First-principles data

| crystal | space group | system | method | result | experiment |
|---|---|---|---|---|---|
| cubic RbKZnSe | F4̄3m | - | PBEsol | mass per unit volume 3.552 g/cm³; average distance from each atom to its closest neighbor 3.443 Å; lattice parameter a 7.952 Å; mean distance between the selenium site and the 8 closest atoms 3.443 Å | - |
| tetragonal SrCu₂GeS₄ | I4̄2m | - | HSE06 | mass per unit volume 4.179 g/cm³; average distance from each atom to its closest neighbor 2.353 Å; lattice parameter a 6.307 Å; c lattice constant 8.303 Å; mean distance between the strontium site and the 4 closest atoms 2.979 Å | SrCu2GeS4 (trigonal): density = 4.12 g/cm³ (calculated from X-ray cell) |
| ZrTa3Zn2 | Fmm2 | - | r²SCAN | mass per unit volume 12.24 g/cm³; average distance from each atom to its closest neighbor 2.661 Å; lattice parameter a 5.054 Å; unit cell dimension b 9.082 Å; c lattice constant 9.042 Å; mean distance between the zinc site and the 10 closest atoms 2.696 Å | - |
| trigonal UAs₂O₆ | P3̄m1 | - | r²SCAN | mass per unit volume 7.526 g/cm³; average distance from each atom to its closest neighbor 2.000 Å; lattice parameter a 3.800 Å; c lattice constant 8.539 Å; mean distance between the arsenic site and the 7 closest atoms 2.271 Å | - |
| monoclinic TiAlTa₂O₈ | P2 | - | PBEsol | mass per unit volume 7.447 g/cm³; average distance from each atom to its closest neighbor 1.924 Å; lattice parameter a 4.580 Å; unit cell dimension b 5.537 Å; c lattice constant 4.967 Å; angle β between the conventional lattice vectors a and c 91.36 degrees | - |
| rhombohedral MgInAsSe | R3m | - | r²SCAN | mass per unit volume 4.399 g/cm³; average distance from each atom to its closest neighbor 2.608 Å; lattice parameter a 4.272 Å; c lattice constant 20.99 Å; mean distance between the magnesium site and the 4 closest atoms 2.606 Å | - |
| tetragonal TiHg | P4/nmm | - | r²SCAN | mass per unit volume 10.95 g/cm³; average distance from each atom to its closest neighbor 2.856 Å; lattice parameter a 3.430 Å; c lattice constant 6.405 Å; mean distance between the mercury site and the 14 closest atoms 3.129 Å | - |
| triclinic Ga₅NPAs₃ | P1 | P1 order with 40% unlike pairs | HSE06 | mass per unit volume 5.241 g/cm³; average distance from each atom to its closest neighbor 2.240 Å; lattice parameter a 6.602 Å; unit cell dimension b 7.659 Å; c lattice constant 8.480 Å | - |